Compound, Space group, System, Functional, Remark, Result
bixbyite diindium trioxide, -, "Fe_In, indium site having 6 oxygen neighbours, mean distance 2.19 Å, excess of spin-up over spin-down worth 4 μB at charge +1 and 5 μB at charge 0", DD-r²SCAN + one-dimensional multiphonon theory with HSE06 coupling, "other routes probably dominate; such values missed their lab check badly, and real capture can be far faster", "direct multiphonon electron capture cross-section at 300 K, charge state +1 6e-24 cm²"
4H-SiC, P63mc, "interstitial W, net spin 1 μB at charge +3 and 0 μB at charge +2", DD-r²SCAN + one-dimensional multiphonon theory with HSE06 coupling, "the repulsion is overstated; depends on where the coupling is taken; such values missed their lab check badly, and real capture can be far faster", "direct NMP hole capture cross section, 300 K, charge state +2 8e-21 cm²"
monoclinic HfO2, P21/c, "Sr on Hf's site next to interstitial H, net spin 1 μB at charge +2 and 0 μB at charge +1, in a metastable form at charge +1", DD-r²SCAN + one-dimensional multiphonon theory with HSE06 coupling, "the host also self-traps holes; from an extrapolated curve; such values missed their lab check badly, and real capture can be far faster", "direct NMP hole capture cross section, 300 K, charge state +1 6.1e-17 cm²"
periclase (magnesium monoxide), -, "P_O, spin magnetic moments of 1 and 0 μB in charge states 0 and -1, respectively", HSE06 + one-dimensional multiphonon theory, "the carrier changes its orbital on the way; from an extrapolated curve; other routes probably dominate; such values missed their lab check badly, and real capture can be far faster", "direct NMP hole capture cross section, 300 K, charge state -1 1.1e-21 cm²; direct NMP hole capture cross section, 150 K, charge state -1 6.3e-22 cm²; direct NMP hole capture cross section, 450 K, charge state -1 4.6e-21 cm²; direct multiphonon rate coefficient for hole capture at T = 300 K into the defect with initial charge q = -1 8.4e-15 cm³/s; E_a of the hole-capture cross-section σ_p(T) around 300 K (initial charge state q = -1) 0.06 eV"
zincblende indium monophosphide, F-43m, "O_P, spin magnetic moments of 0 and 1 μB in charge states +1 and 0, respectively", HSE06 + one-dimensional multiphonon theory, "such values missed their lab check badly, and real capture can be far faster", "direct multiphonon electron capture cross-section at 300 K, charge state +1 2e-13 cm²; direct multiphonon electron capture cross-section at 150 K, charge state +1 3.2e-13 cm²; direct multiphonon electron capture cross-section at 450 K, charge state +1 1.5e-13 cm²; electron capture coefficient C_n at 300 K by direct multiphonon capture, initial charge state +1 8.4e-06 cm³/s; activation energy of the electron capture cross-section near 300 K, charge state +1 -0.02 eV"
diamond cubic elemental silicon, -, "Zn_i, spin magnetic moments of 0 and 1 μB in charge states +2 and +1, respectively", r²SCAN + one-dimensional multiphonon theory with HSE06 coupling, "other routes probably dominate; such values missed their lab check badly, and real capture can be far faster", "direct NMP hole capture cross section, 300 K, charge state +1 2.7e-20 cm²"
β-gallium sesquioxide, C2/m, "V_O, on O bonded to 3 Ga at 1.87 Å on average, magnetization 1 μB per cell at charge +1 and 0 μB per cell at charge 0, not the lowest-energy form at charge +1", HSE06 + one-dimensional multiphonon theory, "one charge is never the lowest (negative U); the host also self-traps holes; such values missed their lab check badly, and real capture can be far faster", "direct NMP hole capture cross section, 300 K, charge state 0 9e-17 cm²; direct NMP hole capture cross section, 150 K, charge state 0 5.7e-17 cm²; direct NMP hole capture cross section, 450 K, charge state 0 1.5e-16 cm²; direct multiphonon rate coefficient for hole capture at T = 300 K into the defect with initial charge q = 0 5.4e-10 cm³/s; E_a of the hole-capture cross-section σ_p(T) around 300 K (initial charge state q = 0) 0.03 eV"
sapphire (aluminum(III) oxide), -, "Ru_i, spin magnetic moments of 1 and 2 μB in charge states +1 and 0, respectively", HSE06 + one-dimensional multiphonon theory, "the spin is unsure; from an extrapolated curve; near or past the s-wave limit, so it only shows fast capture; such values missed their lab check badly, and real capture can be far faster", "direct multiphonon electron capture cross-section at 300 K, charge state +1 1.7e-13 cm²; direct multiphonon electron capture cross-section at 150 K, charge state +1 3.4e-13 cm²; direct multiphonon electron capture cross-section at 450 K, charge state +1 1.1e-13 cm²; electron capture coefficient C_n at 300 K by direct multiphonon capture, initial charge state +1 3.2e-06 cm³/s; activation energy of the electron capture cross-section near 300 K, charge state +1 -0.03 eV"